YAgMg (space group P31m), neutral Y vacancy, 27-atom cell, from the pure elements by DFT (PBEsol) → defect formation energy 0.49 eV
Ti$_{5}$SiN$_{8}$ (space group I-4, tetragonal), neutral interstitial Li atom (Li$_\text{i}$), 28-atom cell, from the pure elements by revPBE (remark: doubtful: it includes the strain energy of another functional's geometry) → defect formation energy 0.22 eV
Y$_{2}$ScAlO$_{6}$ (space group R3, rhombohedral), neutral Sc antisite on the Y site (ScY) (site 2 of 2), 40-atom cell, from the pure elements by DFT (PBEsol) → defect formation energy 0.49 eV
cubic disilver oxide, neutral Ag monovacancy (VAg), 48-atom cell, O-rich by vdW-DF-cx (remark: doubtful: it includes the strain energy of another functional's geometry) → defect formation energy -0.08 eV
WSSe (space group P-6m2, hexagonal), neutral S antisite on the W site (SW) (next to 6 S), 24-atom cell, from the pure elements by r2SCAN meta-GGA (remark: doubtful: it includes the strain energy of another functional's geometry) → defect formation energy 5.84 eV
Mo$_{2}$Se$_{3}$Te (space group P3m1, trigonal), neutral native Te interstitial (Te$_\text{i}$), 24-atom cell, from the pure elements by r2SCAN+rVV10 (remark: doubtful: it includes the strain energy of another functional's geometry) → defect formation energy 4.17 eV
PbSnO$_{2}$ (space group Pmm2, orthorhombic), neutral O monovacancy (VO) (next to 1 Pb and 3 Sn), 24-atom cell, from the pure elements by rVV10 → defect formation energy 3.91 eV
dicesium selenide (space group Pnma, orthorhombic), neutral native Se interstitial (Se$_\text{i}$), 24-atom cell, Cs-rich by DFT (PBE) (remark: doubtful: it includes the strain energy of another functional's geometry) → defect formation energy 3.28 eV
hexagonal trisodium bismuthide (space group P6$_{3}$/mmc, hexagonal), neutral Bi monovacancy (VBi), 24-atom cell, Bi-rich by r2SCAN meta-GGA → defect formation energy 1.86 eV
CdScInO$_{4}$ (space group R3m, rhombohedral), neutral native Sc interstitial (Sc$_\text{i}$), 28-atom cell, from the pure elements by TPSS (remark: doubtful: it includes the strain energy of another functional's geometry) → defect formation energy -1.98 eV
chalcopyrite-type zinc germanium diphosphide, neutral P monovacancy (VP), 32-atom cell, from the pure elements by PET-OMat-S (machine-learned potential) → defect formation energy 1.86 eV
Cu$_{4}$InGa$_{3}$O$_{8}$ (space group P2/m, monoclinic), neutral In antisite on the Ga site (InGa) (site 2 of 3), 32-atom cell, from the pure elements by DFT (PBEsol) → defect formation energy 1.38 eV